Ge₂In₃IrY₃ in P6̄2m, hexagonal was studied in r2SCAN, where its average interband contribution to Im(ε) in the 800–2500 nm range equals 10.
In₂MgY in P4/mmm, tetragonal was studied in r2SCAN, where its average interband contribution to Im(ε) in the 800–2500 nm range equals 23.
Within r2SCAN, Al₅Ca₂Ga₃ in Ibam, orthorhombic is found to have an average interband contribution to Im(ε) in the 800–2500 nm range of 27.
Within r2SCAN, V4AuGaC2 in P-6m2 is found to have an average interband contribution to Im(ε) in the 800–2500 nm range of 41.
Ir₄Ta₃Ti in P4/mmm, tetragonal was studied in r2SCAN, where its average interband contribution to Im(ε) in the 800–2500 nm range equals 24.
Within r2SCAN, Nb₂V₉Zr in R3̄m, rhombohedral is found to have an average interband contribution to Im(ε) in the 800–2500 nm range of 58.
Within r2SCAN, Ni₃Pt₂Ta₂ in C2/m, monoclinic is found to have an average interband contribution to Im(ε) in the 800–2500 nm range of 25.
Pt₂SeTe in R3m, rhombohedral was studied in r²SCAN+rVV10, where its average interband contribution to Im(ε) in the 800–2500 nm range equals 24.